Computed values

Within r²SCAN, R-Nb₂O₅ is found to have a formation energy per atom of -2.9 eV atom⁻¹. Experiment gives Nb2O5 (phase not stated) a formation enthalpy of -1901 kJ/mol (298 K).
Within r²SCAN, ordered Co₂Ge₀.₅Si₀.₅ [Pmn2₁, No. 31] is found to have a formation energy per atom of -0.1 eV atom⁻¹.